Computed values

DD-PBE0 on HSE06 geometries run on h-boron nitride (P6₃/mmc), C_{N}–V_{N} complex, at the measured lattice, charge +1, spin 1/2, about Cs symmetry, nucleus: N with 3 B at 1.41 to 1.47 Å, 2.48 Å from the atom with the most spin finished: isotropic part of the nitrogen-14 hyperfine tensor = 1.62 MHz, ¹⁴N anisotropic hyperfine constant b (A∥ = a + 2b) = 2.35 MHz, e²Qq/h (¹⁴N) = -0.72 MHz, site spin magnetisation (Voronoi-cell integration) = 0.043 electrons
PBEsol on HSE06 geometries run on B1 magnesium oxide, N_{O}–N_{O} complex, charge +3, spin 1/2, about C2v symmetry, nucleus: N with 1 N at 1.19 Å and 6 Mg at 2.17 to 2.54 Å, part of the defect and with the most spin finished: isotropic part of the nitrogen-14 hyperfine tensor = 2.38 MHz, ¹⁴N anisotropic hyperfine constant b (A∥ = a + 2b) = 23.6 MHz, e²Qq/h (¹⁴N) = 3.28 MHz, site spin magnetisation (Voronoi-cell integration) = 0.423 electrons
PBEsol on HSE06 geometries run on wurtzite aluminum nitride (P6₃mc), Ge_{Al}–Li_{Al} complex, charge 0, spin 1/2, about Cs symmetry, nucleus: N with 4 Al at 1.89 to 1.90 Å, 2.88 Å from the atom with the most spin finished: isotropic part of the nitrogen-14 hyperfine tensor = 2.34 MHz, ¹⁴N anisotropic hyperfine constant b (A∥ = a + 2b) = 2.70 MHz, e²Qq/h (¹⁴N) = 0.23 MHz, site spin magnetisation (Voronoi-cell integration) = 0.051 electrons
DD-PBE0 on HSE06 geometries run on beta-Si3N4 (P63/m), Ag on Si's site, charge 0, spin 3/2, about Cs symmetry, nucleus: N with 2 Si at 1.71 Å and 1 Ag at 2.05 Å, 3.07 Å from the atom with the most spin finished: isotropic part of the nitrogen-14 hyperfine tensor = 15.6 MHz, ¹⁴N anisotropic hyperfine constant b (A∥ = a + 2b) = 6.28 MHz, e²Qq/h (¹⁴N) = 2.69 MHz, site spin magnetisation (Voronoi-cell integration) = 0.480 electrons
r²SCAN on HSE06 geometries run on sinoite (disilicon dinitride oxide), point defect Co_{Si}, charge -1, spin 2, about C1 symmetry, nucleus: N with 2 Si at 1.68 Å and 1 Co at 1.88 Å, 1.88 Å from the atom with the most spin (remark: in a test radical the isotropic part was over 25% off the all-electron value) finished: isotropic part of the nitrogen-14 hyperfine tensor = 8.70 MHz, ¹⁴N anisotropic hyperfine constant b (A∥ = a + 2b) = -1.63 MHz
PBEsol on HSE06 geometries run on wurtzite gallium nitride (P6₃mc), F_{N}–Mn_{Ga} complex, charge +2, spin 2, about Cs symmetry, nucleus: N with 1 Mn at 1.92 Å and 3 Ga at 1.97 to 1.98 Å, 1.92 Å from the atom with the most spin finished: isotropic part of the nitrogen-14 hyperfine tensor = -1.83 MHz, ¹⁴N anisotropic hyperfine constant b (A∥ = a + 2b) = -1.04 MHz, e²Qq/h (¹⁴N) = 0.72 MHz, site spin magnetisation (Voronoi-cell integration) = 0.009 electrons
DD-PBE0 on HSE06 geometries run on rutile tin dioxide (P4₂/mnm), N_{O}–N_{O} complex, charge +2, spin 1, about C1 symmetry, nucleus: N with 1 N at 1.28 Å and 3 Sn at 2.24 to 2.41 Å, part of the defect, 1.28 Å from the atom with the most spin finished: isotropic part of the nitrogen-14 hyperfine tensor = 10.1 MHz, ¹⁴N anisotropic hyperfine constant b (A∥ = a + 2b) = 12.0 MHz, e²Qq/h (¹⁴N) = 1.16 MHz, site spin magnetisation (Voronoi-cell integration) = 0.755 electrons
PBEsol on HSE06 geometries run on monoclinic zirconia, N_{O}–Ti_{Zr} complex, charge +2, spin 1/2, on the O site with 3 Zr at a mean 2.09 Å, about C1 symmetry, nucleus: N with 1 O at 1.36 Å, 1 Ti at 2.02 Å and 1 Zr at 2.37 Å, part of the defect and with the most spin finished: isotropic part of the nitrogen-14 hyperfine tensor = 20.4 MHz, ¹⁴N anisotropic hyperfine constant b (A∥ = a + 2b) = 35.6 MHz, e²Qq/h (¹⁴N) = -5.34 MHz, site spin magnetisation (Voronoi-cell integration) = 0.702 electrons
DD-PBE0 on HSE06 geometries run on monoclinic hafnium oxide (P2₁/c), N_{O}–S_{O} complex, charge 0, spin 1/2, on the O site with 4 Hf at a mean 2.20 Å and the O site with 3 Hf at a mean 2.08 Å, about C1 symmetry, nucleus: N with 4 Hf at 2.14 to 2.33 Å, part of the defect and with the most spin (remark: this charge is never the stable one) finished: isotropic part of the nitrogen-14 hyperfine tensor = 32.1 MHz, ¹⁴N anisotropic hyperfine constant b (A∥ = a + 2b) = 21.7 MHz, e²Qq/h (¹⁴N) = 3.68 MHz, site spin magnetisation (Voronoi-cell integration) = 0.444 electrons
DD-PBE0 on HSE06 geometries run on bixbyite indium oxide (Ia3̄), point defect Nᵢ, charge +2, spin 1/2, about C1 symmetry, nucleus: N with 2 O at 1.34 Å and 1 In at 2.29 Å, part of the defect and with the most spin finished: isotropic part of the nitrogen-14 hyperfine tensor = 39.9 MHz, ¹⁴N anisotropic hyperfine constant b (A∥ = a + 2b) = 39.4 MHz, e²Qq/h (¹⁴N) = 4.82 MHz, site spin magnetisation (Voronoi-cell integration) = 0.642 electrons
PBEsol on HSE06 geometries run on HfSiO4 (I41/amd), N on O's site next to N on O's site, charge +1, spin 1/2, about C1 symmetry, nucleus: N with 1 N at 1.37 Å, 1 Si at 1.76 Å and 2 Hf at 2.25 to 2.39 Å, part of the defect, 1.37 Å from the atom with the most spin (remark: a lower, rearranged state exists) finished: isotropic part of the nitrogen-14 hyperfine tensor = 10.4 MHz, ¹⁴N anisotropic hyperfine constant b (A∥ = a + 2b) = 12.7 MHz, e²Qq/h (¹⁴N) = 3.92 MHz, site spin magnetisation (Voronoi-cell integration) = 0.252 electrons